First-principles data

Ruddlesden-Popper Sr4Ti3O10 with 2 La for Sr and 2 Al for Ti in 2 formula units, lowest arrangement found, stress-free, space group C2, the ideal Ruddlesden-Popper cell's axes a ≤ b, single domain at 0 K and fixed strain / r2SCAN+rVV10 with PBEsol's Born charges and ε∞ (remark: this method missed its lab check; functionals disagree on whether it's polar) / lowest principal static permittivity: 23.8 / middle principal static permittivity: 50.1 / highest principal static permittivity: 50.3
electron-impact ion-pair formation from gas-phase BCl$_2$(OSiH$_3$) giving BCl(OSiH$_3$)⁺ and Cl⁻ / B2GP-PLYP-D3(BJ)//ωB97X-D3(BJ) (remark: not checked against measurements) / thermochemical threshold energy at 0 K: 7.88 eV
surface step CCH$_2$CHCCCH$_2$CHC* + O* → CCHCH$_2$CCCHCHC* + OH* on the (111) face of iridium / harmonic transition-state theory on rev-vdW-DF2 (remark: this method missed its lab check on barriers) / log10 of the forward rate constant in s⁻¹ (200 °C, per site at unit coverages): 1.7 / log10 of the forward rate constant in s⁻¹ (300 °C, per site at unit coverages): 3.8 / log10 of the forward rate constant in s⁻¹ (400 °C, per site at unit coverages): 5.2 / log10 of the backward rate constant in s⁻¹ (300 °C, per site at unit coverages): 3.7
amorphous In-Ga-Zn-O (In:Ga:Zn = 3:1:2), In atom (bonded to 5 O; 3.76 Å from the defect) at an O vacancy holding one H (charge +1; as H on metal; the missing O was bonded to 2 In and 1 Ga; nearest metals In at 2.0 Å, In at 2.4 Å, Ga at 2.4 Å, Ga at 3.2 Å and Zn at 3.5 Å) / LAK on r2SCAN geometries (remark: such values missed their lab check, which had only other elements; a learned potential made the glass) / quadrupole coupling C_Q of ¹¹⁵In: -322 MHz
a-In-Ga-O (cation ratio In:Ga = 3:1), O atom (neighbours Ga at 1.92 Å (which has 4 O), Ga at 1.92 Å (3 O), In at 2.39 Å (7 O), In at 2.44 Å (6 O); 3.07 Å from the defect) at an O vacancy (charge +1; the missing O was bonded to 2 In and 1 Ga; nearest metals Ga at 1.8 Å, In at 2.5 Å, In at 2.6 Å, Ga at 2.9 Å and In at 3.6 Å) / HSE06 on r2SCAN geometries (remark: not checked against measurements; a learned potential made the glass; it may ionize in a larger cell; this form is never the stable one in HSE06) / isotropic ¹⁷O hyperfine coupling: -45.5 MHz / principal ¹⁷O hyperfine value (smallest in size): -35.2 MHz / principal ¹⁷O hyperfine value (middle in size): -35.5 MHz / principal ¹⁷O hyperfine value (largest in size): -65.8 MHz
transition state of the gas-phase reaction Al(CH3CH(CH3)O)(CH3)2 + Si(NH2)(OSiH3)3 → Al(CH3)2(NH2) + Si(OSiH3)3(OCH(CH3)2), singlet path, step 1 of 2; second reactant: a molecular model of an amino group on oxide; surface modeled: silicon oxynitride / ωB97X-D3(BJ) / magnitude of the imaginary frequency: 86 cm-1 / total Hirshfeld charge on the first reactant's atoms: -0.11 e
otherwise H-covered Si(110), reaction Si2H6(g) → SiH3* + SiH3* (dissociative adsorption) at two bonded surface atoms (bare Ge and bare Ge), 1.25 nm² cell / HSE06-D3(BJ)//r2SCAN+rVV10 with a CCSD(T) cluster correction (remark: r2SCAN+rVV10 missed its lab check on barriers) / activation barrier (from the adsorbed state): 0.89 eV / transition-state energy (relative to the separated reactants): 0.44 eV / reverse barrier: 2.72 eV / overall barrier (largest rise from any state to a later one): 0.89 eV
incorporated water (one molecule, as H2O or two hydroxyls) in low-density InGaZnO$_4$ glass (ρ = 5.53 g·cm⁻³), at a site beside a void where it rests at charge 0 as two hydroxyls, with O bonded to Zn at 1.96 Å, In at 2.22 Å, and O bonded to In at 2.23 Å, In at 2.23 Å, In at 2.57 Å / DD-PBE0 (remark: a learned potential made the glass; not checked against measurements, and a related check on crystals missed; one site in one model; includes a lasting rearrangement of the glass) / energy as two hydroxyls less that as the whole molecule: -0.50 eV
amorphous Ga-Zn oxide (Ga:Zn = 1:1), Ga atom (with a share of the trapped electrons; neighbours O at 1.88, 1.88 and 1.92 Å; nearest metal Ga at 2.48 Å; 4.72 Å from the defect) at an O vacancy holding one H (charge -1; as H on metal; the missing O was bonded to 2 Ga and 1 Zn; nearest metals Ga at 1.9 Å, Zn at 1.9 Å, Ga at 2.4 Å, Zn at 3.2 Å and Ga at 3.3 Å) / r2SCAN (remark: such values missed their lab check; a learned potential made the glass; metals trap two of the electrons, and in HSE06 such forms are almost never as stable as charge +1) / quadrupole coupling C_Q of ⁷¹Ga: -22.7 MHz / field-gradient asymmetry η: 0.50
Si(CH$_3$)$_2$ on Al-terminated θ-CuAl$_2$(001) / rev-vdW-DF2 / shortest bond from adsorbate Si to surface Al: 2.48 Å / C-H bond length within the adsorbate: 1.10 Å / C-Si bond length within the adsorbate: 1.90 Å
gas-phase reaction CH3CH2SH + cyclo[OSiH2OSiH2OSiH2OSiH2] → CH3CH2SSiH2OSiH2OSiH2OSiH2OH, second reactant: a molecular model of a siloxane ring of four Si; surface modeled: silica / r2SCAN-D4//ωB97X-D3(BJ) (remark: not checked against measurements) / reaction enthalpy at 298 K: 34.4 kJ/mol
Si$_{40}$O$_{70}$ model of amorphous SiOₓ with x = 1.75, reaction Si-O + NH3 → Si-NH2 + H-O of one molecule with one Si-O bond, a 1.63 Å bond chosen as representative, in a 147° Si–O–Si bridge, with 3 O and 1 Si on the attacked Si and 2 Si on the leaving O / r2SCAN+rVV10 (remark: this method missed its lab check on reaction energies; the glass is a bond-switching model; other bonds change too; the attacked bond doesn't fully break) / free energy of reaction (each gas at 1 bar, 25 °C): 1.66 eV / free energy of reaction (each gas at 1 bar, 400 °C): 2.31 eV / free energy of reaction (each gas at 1 bar, 900 °C): 3.13 eV